the mean of r2SCAN and BEEF-vdW gives O adsorbed on monolayer Rh on Os/Ru(0001) under +3% strain an E_ad of O at 1/4 ML coverage of -1.84 eV, an adsorbate-induced work function change at 1/4 ML of 1.02 eV and an energy of interchanging the first and second layers of the O-covered surface of 0.14 eV/atom.

HSE06 gives Se diffusion via the O–Si⁴⁺–O path at the SiO2/Si(001) interface (model A, around site 22, ∠Si–O–Si = 148° and 130°) an activation energy for migration of 0.67 eV.

r2SCAN (VASP, unrelaxed) predicts that substitutional P on Ge site 3 (5 Ti and 2 Ge neighbors) in the film of the amorphous Ti0.50Ge0.50/Ge contact (sample 1) has a segregation energy E_seg from the bulk of -1.02 eV and an n-SBH change of -0.053 eV.

a tunnelling model on r2SCAN (VASP, unrelaxed) gives B_Si at the a-Ti0.50Si0.50/Si contact (plane 3, site 1, 4 Si neighbours, wide sample 1) a base-10 logarithm of the contact resistivity in Ω·cm² of -8.81.

HSE06+SOC gives B_Ge at the a-Ti0.50(Si,Ge)0.50/Si0.5Ge0.5 interface (wide sample 6, plane 1, site 6, neighbors: 1 Ti, 1 Ge, 2 Si) a segregation energy E_seg from the bulk of 0.03 eV and an n-SBH change of 0.048 eV.

LDA (VASP, on a learned potential's structure, grain ang: 13, relaxed ang: 9) gives a Σ5(210) grain boundary in Mo with vacancies at both the loose and tight sites a segregation energy per defect of -2.17 eV and a grain boundary excess energy of 3.123 J m-2.

r2SCAN (VASP, unrelaxed, k points: 2) gives sample 11 of the contact of amorphous Ti0.50Si0.50 on silicon with Si replaced by As at plane 5, site 1 (4 Si neighbours) a segregation energy E_seg from the bulk of -0.18 eV and an n-SBH change of -0.612 eV.

LDA (CP2K, on a learned potential's structure) predicts that a (20-21) GB in Ru with S and O interstitials at sites 1 and 3 respectively has a RA product of 0.886 fΩ m².

r2SCAN (CP2K, on a learned potential's structure, mesh ang: 28, transmission mesh ang: 130) gives a Σ3(111) grain boundary in Cu with O for its tight atom, in a 6-fold cell a RA product of 0.546 fΩ m².

r2SCAN (our DFT code, on VASP's structure) gives P substituting for Ge in plane 2 (site 1, 2 Ge and 2 Si neighbors) at the a-Ti0.50(Si,Ge)0.50/Si0.5Ge0.5 interface, sample 2 a segregation energy E_seg from the bulk of -0.43 eV and an n-SBH change of -0.106 eV.

r2SCAN (our DFT code, on a learned potential's structure, coarse mesh) gives a (10-12) GB in Ru with S inserted in interstice 2 a segregation energy per defect of -1.54 eV.

BEEF-vdW (VASP, free layers: 2, k points: 12, layers: 4, spin orbit: False) predicts that the monolayer Rh/Os(0001) surface with adsorbed oxygen has an E_ad of O at 1/4 ML coverage of -1.70 eV and a differential O adsorption energy from 1/4 to 1/2 ML of -1.10 eV.